Simulation summary

Compound, System, Theory, Remark, Energy to desorb the etch product [eV]
fluorinated m-ZrO₂(-111) with 18.0 F/nm², "reaction Zr(C2H5)3* + F* → Zr vacancy + ZrF(C2H5)3(g) at a top Zr atom (originally bonded to 6 F; already out on the surface, 6.4 Å from its lattice site), after surface restructuring, in a cell of 1.33 nm²", r2SCAN+rVV10, "not checked against measurements; the last uptake includes an O atom's return to its site; the surface has many rebuilt forms, and lower ones may exist; the surface is metastable, as it has a lower form", 2.55